crystal & symmetry & theory & spectral width of the indefinite-permittivity range [eV] & mean imaginary dielectric constant ε₂ due to interband transitions at wavelengths of 800 to 2500 nm \\
\hline
Mo4W3Nb4 & C2/m & DFT (r2SCAN) & 0.00 & 39 \\
Hf4C2BiS & P-6m2 & DFT (r2SCAN) & 0.00 & 31 \\
Sn4CuPd3Ba2 & P-4m2 & DFT (r2SCAN) & 0.00 & 32 \\
Pt2ScY2 & P4/mbm & DFT (r2SCAN) & 0.00 & 45 \\
Ga4InCa & P6/mmm & DFT (r2SCAN) & 0.00 & 72 \\
SnNi6Co & P-6m2 & DFT (r2SCAN) & 0.00 & 56 \\
MgIn2Bi2 & Cm & r2SCAN+rVV10 & 0.00 & 41 \\
Zn3Fe5 & Cmmm & DFT (r2SCAN) & 0.00 & 36 \\
Ba4TeI4 & C2/m & r2SCAN+rVV10 & 0.07 & 5.7 \\
Ga6Au3Sr2 & P-62m & DFT (r2SCAN) & 0.00 & 48 \\
GaPd7Ca2P3 & I-4m2 & DFT (r2SCAN) & 0.24 & 31 \\
Pt3Tm5 & P63/mcm & DFT (r2SCAN) & 0.00 & 44 \\
GaPtSr & P63/mmc & DFT (r2SCAN) & 0.74 & 14 \\
GaBa2Sb2 & Ibam & r2SCAN+rVV10 & 0.19 & 8.5 \\
Mg2AgIn & Pmm2 & DFT (r2SCAN) & 0.00 & 57 \\
SnCu2Sr2 & Immm & DFT (r2SCAN) & 0.00 & 25 \\
Cu2PtLa8 & C2/m & DFT (r2SCAN) & 0.00 & 52 \\
Zn2Ni & Pnma & DFT (r2SCAN) & 0.00 & 38 \\
Rh5Sr2B4 & Fmmm & DFT (r2SCAN) & 0.00 & 22 \\
Cu10ZrLa & Pmmm & DFT (r2SCAN) & 0.00 & 44 \\
AuPt2PdSc4 & R-3m & DFT (r2SCAN) & 0.00 & 20 \\
ZrY3N4 & Cmmm & DFT (r2SCAN) & 0.00 & 0.75 \\
Ru4Ba7O15Br2 & R-3m & DFT (r2SCAN) & 0.30 & 1.7 \\
CuNi2Co & Pmmm & DFT (r2SCAN) & 0.00 & 42 \\
AlZnPt2 & P4/mmm & DFT (r2SCAN) & 0.00 & 14 \\
Zn4LaSr & P6/mmm & DFT (r2SCAN) & 0.00 & 31 \\
NbPt3Al2 & P4/mmm & DFT (r2SCAN) & 0.00 & 36 \\
Y5SiSe4 & I4/m & DFT (r2SCAN) & 0.00 & 4.6 \\
AlPd2La & Pnma & DFT (r2SCAN) & 0.00 & 38 \\
Zn4Cu4Sr3 & Immm & DFT (r2SCAN) & 0.00 & 35 \\
Mg14CuSn & P-6m2 & DFT (r2SCAN) & 0.00 & 80 \\
Be9Nb2Hf & R-3m & DFT (r2SCAN) & 0.00 & 44 \\